Simulation summary

Task: estimate the rev-vdW-DF2//r²SCAN+rVV10 result for the reaction O-ZnCl* + H2O → O-Zn(OH)* + HCl (co-reactant's ligand exchange; following O-H* + ZnCl2 → O-ZnCl* + HCl; the grafted Zn is bonded to one O and one OH of the surface) on α-cristobalite SiO2(101) slab with 4.9 single Si–OH groups per square nanometer of surface (periodic cell with a 1.63 nm² cross section) (remark: r2SCAN+rVV10 missed its lab check on barriers).
Answer: activation barrier (from the adsorbed state) 1.32 eV, transition-state energy (relative to the separated reactants) 0.41 eV, reverse barrier (from the adsorbed products) 0.08 eV and overall barrier (largest rise from any state to a later one, desorption included) 1.67 eV